At the HSE06 level, Al2MoF9 in P-3m1, trigonal shows a calculated E_g (direct) of 4.66 eV.